Calculated properties

1. GaAl4BN6 (space group P3), C substituting for N (site 1 of 4), 1 in 18: MACE-MPA-0+D3(BJ) (machine-learned potential) substitution energy 3.72 eV